Q: What does r²SCAN give for MgY2HfO6 in P2_1/c, #14?
A: The a-axis length is 5.396 Å, the unit-cell parameter b is 5.675 Å and the c-axis lattice parameter is 9.490 Å.

Q: What does PET-MAD-S 1.6 (machine-learned potential) give for the neutral point defect V_Cs in Cs4CaF5 in I4/m, #87 (30 atoms per supercell, pure elements as reference)?
A: The defect formation energy is 0.15 eV.

Q: What does GGA-PBEsol give for Si2CGe in C2?
A: The volume per atom is 14.9 Å^3/atom.

Task: estimate the r²SCAN result for the neutral point defect Zn_Sn (site 2 of 2) in MgZnSn3O8 in Cm, #8 (periodic cell with 26 atoms).
Answer: total magnetization of the cell 2 μB and maximum spin magnetic moment on a single atom 0.409 μB

Q: What does GGA-PBEsol give for Ba4HfSnRu2O12 in R-3m?
A: The net magnetic moment μ is 0.20 Bohr magnetons per atom.

Task: estimate the r²SCAN+rVV10 result for the (100) surface of Be2SnSiP4 in I-4 (7.8 Å film).
Answer: E_vac − EF 5.09 eV

Task: estimate the r²SCAN+D4 result for the (100) surface plane of La2AlSi in P2_1/m, #11 (d_slab = 5.8 Å).
Answer: DOS within ~0.2 eV of EF 1.256 states/eV per atom

Task: estimate the HISS+SOC result for Y2SbTe in P4/mmm.
Answer: DOS within ~0.2 eV of EF 0.309 states/eV per atom and average band velocity magnitude at EF 8.595 10⁵ m/s